With DFT (r2SCAN), we obtain for LaCuSTe (space group P21/c) (biaxially strained by +1.5% in the (010) plane) a calculated smallest direct gap of 0.681 eV. Calculations on TiSi (space group Cmmm) (-1.6% uniaxial strain along [001]) with DFT (LDA) yield a lowest optical phonon at the zone centre (negative if imaginary) of 151.7 cm⁻¹. Calculations on Mg3Zn5O8 (space group P3m1) (+1% strain applied along the [1-100] axis) with DFT (PBE) yield a mean electron mass of 0.25 m_e. With DFT (PBEsol), we obtain for Cd4S2SeTe (space group P3m1) a lowest optical phonon at the zone centre (negative if imaginary) of 21.17 cm⁻¹. With DFT (PBE), we obtain for CuAu2TeS3I (space group Cm) a volume of 28.8 Å³/atom. Calculations on MnFeB2 (space group P21/m) (biaxially strained by +1% in the (001) plane, cell otherwise fixed) with DFT (PBEsol) yield a mean distance to the nearest neighbour of 1.973 Å, a shortest distance from B to its first shell of neighbours of 1.806 Å and a longest distance from B to its first shell of neighbours of 1.808 Å. Calculations on omega-niobium with DFT (PBE) (remark: doubtful: the k-mesh, or the interpolation on it, may be too coarse) yield a density of states within about 0.2 eV of the Fermi level of 0.998 states/eV per atom. Calculations on W3Mn20C6 (space group Fm-3m) with DFT (PBE) yield a net moment of 0.53 μB/atom.